Crystal	Theory	Result
P-6m2 MoP(10-10) grown on P4/nmm BaHBr(001)	r2SCAN+rVV10	shortest nearest-neighbor distance across the interface 2.97 Å; interface dipole Δ 0.293 eV
P4/mmm FePt(101) grown on C2/m NbAs2(001)	r2SCAN+rVV10	shortest nearest-neighbor distance across the interface 2.46 Å; V_CPD 0.920 eV
P6/mmm La10Si8O3(10-10) grown on I41/amd Mo2N(101)	r2SCAN+rVV10	shortest nearest-neighbor distance across the interface 2.46 Å; V_CPD -0.591 eV
Fm-3m Pb(100) grown on R32 Ga7Te10(01-12)	r2SCAN+rVV10	shortest nearest-neighbor distance across the interface 2.77 Å; interface dipole Δ -1.14 eV